DFT (LDA) gives strontium-doped ZrO2 in the polar Pca2_1 phase, Sr on 3.12% of cation sites with compensating V_O on 1.56% of O sites (coherently strained (111) film, +3% biaxial, disorder represented by one Zr31SrO63 quasirandom cell, single ferroelectric domain, 1-axis long, 3-axis parallel to the fluorite-referenced polarization) (remark: not checked against measurements) an elastic constant C44 of 62 GPa, an elastic constant C55 of 30 GPa and an elastic constant C66 of 66 GPa.
HSE06 on r2SCAN geometries gives an O atom (bonded to 1 In and 2 Ga at 1.83 to 2.17 Å) in amorphous indium gallium zinc oxide with an atomic ratio of In:Ga:Zn = 2:2:1 (defect-free quenched configuration #6) (remark: such values missed their lab check; a learned potential made the glass) a quadrupole coupling C_Q of ¹⁷O of 5.02 MHz.
r2SCAN on HSE06 geometries gives a vacancy of O next to a vacancy of Sr in tetragonal SrTiO3 in I4/mcm (charge +1, spin 1/2, on the O site with 4 Sr and 2 Ti at a mean 2.49 Å, about C1 symmetry) (remark: this charge is never the stable one; some of the distortion may be the host's own) a net spin on all the O atoms of 1.07 electrons, a net spin on all the Sr atoms of -0.01 electrons and a net spin on all the Ti atoms of -0.06 electrons.
r2SCAN+rVV10 gives initially bare amorphous InGaZnO4, after replacing 0.9 O per nm² by S (1.16 nm² cell) (remark: one patch of a glass that a learned potential made) a shift of the vacuum level from the unmodified surface (against the potential deep in the slab) of 0.09 eV.
ωB97M-V//ωB97X-D3(BJ) predicts that the gas-phase dissociative electron attachment e⁻ + Ta(NtBu)(NEtMe)2 → Ta(NtBu)(NEtMe)⁻ + NEtMe (remark: not checked against measurements) has a thermochemical threshold energy at 0 K of 3.23 eV.
ωB97M-V//ωB97X-D3(BJ) predicts that gas-phase fragmentation of the SnH2F2⁻ anion to H⁻ and neutral SnHF2 (remark: not checked against measurements) has a dissociation energy at 0 K of 3.21 eV.
r2SCAN ΔSCF on r2SCAN+rVV10 geometries predicts that a C atom (bonded to N and 2 C; 2.1 Å above the adsorbate-free surface's top heavy atom) of intact adsorbed benzotriazole on (0001) face of ruthenium with 25% of its hcp hollows filled by oxygen in a 2×2 superstructure (0.99 nm⁻² coverage) (remark: not checked against measurements) has a core-level C 1s binding-energy shift (relative to C bonded to N and 2 C in gaseous benzotriazole, 1.38, 1.40 and 1.41 Å from its heavy neighbours, after adding the adsorbate-free surface's work function) of -0.59 eV, an initial-state part of the C 1s shift (relative to C bonded to N and 2 C in gaseous benzotriazole, 1.38, 1.40 and 1.41 Å from its heavy neighbours, after adding the adsorbate-free surface's work function) of 1.87 eV and a final-state (screening) part of the C 1s shift (relative to C bonded to N and 2 C in gaseous benzotriazole, 1.38, 1.40 and 1.41 Å from its heavy neighbours, after adding the adsorbate-free surface's work function) of -2.46 eV.
ωB97M-V//ωB97X-D3(BJ) gives the gas-phase dissociation SnCl2(thf)⁻ (in loosely held pieces) → SnCl2⁻ + THF (thf: tetrahydrofuran) (remark: not checked against measurements) a dissociation energy at 0 K of 0.35 eV.